Simulation summary

## Ni4Mn3SnO12 (space group Im-3)
DFT-r2SCAN results
net magnetic moment: 0.82 μB/atom

## C15 ZrCo2 (space group Fd-3m), on the lattice of ZrCr2
DFT (LDA) results
net magnetic moment: 0.00 μB/atom

## rhodochrosite (MnCO3) (space group R-3c)
PBE+U results
remark: not the ground state
net magnetic moment: 1.00 μB/atom

## MnFeCo2Ni4 (space group Pmm2), -0.5% biaxial strain in the (010) plane
DFT-PBE results
net magnetic moment: 1.44 μB/atom

## VS2, two-dimensional structure
PW91 results
remark: doubtful
net magnetic moment: 0.06 μB/atom

## NiO8Cl2, two-dimensional structure, -0.5% biaxial strain in its plane
RPBE+U results
net magnetic moment: 0.18 μB/atom

## CaMnSnO4 (space group Imma), +2% uniaxial strain along [100]
DFT-PBE results
net magnetic moment: 0.71 μB/atom

## Rb2MnTe2 (space group Ibam), at 8 GPa
r²SCAN+rVV10 results
net magnetic moment: 1.00 μB/atom